First-principles data

monoclinic O7 Pb1 Ti3 in No. 11, -1.5% uniaxial strain along [010] by HSE => calculated minimum direct band gap 3.593 eV
monoclinic Hf1 Pd1 Si4 Zr2 in No. 6, +1.2% uniaxial strain along [100] by GGA-PBEsol => atomic volume 16.6 Å³ per atom
monoclinic O6 Sn1 Y2 Zn1 in No. 12, at 7.5 GPa by HSE06+BSE => reflectance R at λ = 589 nm 12.30 %, refractive index at 589 nm 2.080
trigonal Cs1 F6 K1 Rh1 in No. 156, +1.5% shear strain between [0001] and [1-100] by PET-OMat-S (machine-learned potential) (remark: doubtful: it relaxed to a cell whose proportions differ from the given one's by over 8%) => elastic strain energy 0.083 meV atom⁻¹, shear component of the stress tensor 0.100 GPa
tetragonal Al5 Ti1 W2 in No. 123 by EAM (force field) => atomic volume 17.0 Å³ per atom
rhombohedral Nb3 S6 Se2 Ti1 in No. 166 by GGA-PBEsol => electronic density of states near the Fermi level (within about 0.4 eV) 0.495 states/eV per atom
PtRh4 in I4/m by vdW-DF3-opt2 (remark: without LO-TO splitting) => highest Γ-point phonon frequency 213 1/cm
tetragonal Ni2 Sc1 Si3 in No. 139 by HSE => electronic density of states near the Fermi level (within about 0.4 eV) 0.324 states/eV per atom
rhombohedral Na1 Nb1 O6 Sc2 in No. 146 by GGA-PBEsol => ΔHf -3.09 eV atom⁻¹
trigonal ordered SnTe0.25S1.75 in No. 156, +3% biaxial strain in the (0001) plane, other dimensions held by r2SCAN+D3(BJ) => wavenumber of the lowest-lying optical phonon at the Brillouin zone centre (negative if imaginary) 68.23 1/cm
hexagonal Mn3 O1 in No. 182 by GGA-PBEsol (remark: not the ground state) => electronic density of states near the Fermi level (within about 0.2 eV) 1.321 states/eV per atom, spin polarisation in the vicinity of the Fermi level 15.90 %, largest atomic spin magnetic moment 1.162 μB
cubic silane in No. 217, -0.8% biaxial strain in the (111) plane by DFT-LDA => atomic volume 10.4 Å³ per atom
tetragonal Al1 Co2 Ti1 in No. 123, on the lattice of MnCo2Al by OFR2 => calculated band-gap energy 0.00 eV
orthorhombic N2 O1 Ta1 Y1 in No. 69 by MACE-MPA-0 (machine-learned potential) => atomic volume 12.6 Å³ per atom
trigonal ordered In0.625Ga0.375Se0.875S0.125 in No. 156 by HSE06+D3 => calculated band-gap energy 1.32 eV
monoclinic ordered CsMgZn3As1.5P1.5 in No. 5, C2 order with 67% unlike pairs by r²SCAN => ΔE relative to the C2 ordered structure (73% unlike pairs) -0.024 meV atom⁻¹